bare NiSi(010), in the setting Pnma, whose b is the shortest axis, surface Ni atom (bonded to 4 Si, and to Cl of the adsorbate; 0.2 Å above the adsorbate-free surface's top heavy atom; one of 2 alike) beside reacted MoOCl4 (split into Cl3MoO (on Ni and Si) and Cl (on Si)), coverage 0.89 per nm² by PBEsol ΔSCF on r²SCAN+rVV10 geometries (remark: its lab check passed, but had no case like this; the thin slab distorts; the surface is metastable, as it has a lower form; its calibration, in a metal, may not carry over; other products may be lower) → Ni 2p3/2 core-electron binding energy (CEBE) from E_F on a scale anchored to one measured line 852.81 eV
bare NiAl(110), surface Ni atom (bonded to 6 Al and 4 Ni, and to I of the adsorbate; 0.1 Å below the adsorbate-free surface's top heavy atom; one of 2 alike) beside reacted HI (split into I (on Al and Ni) and H (on Ni)), coverage 1.08 per nm² by RPBE ΔSCF on r²SCAN+rVV10 geometries (remark: its lab check passed, but had no case like this; other products may be lower) → Ni 2p3/2 core-electron binding energy (CEBE) from E_F on a scale anchored to one measured line 852.61 eV, Ni 2p3/2 binding energy shift relative to the substrate peak -0.26 eV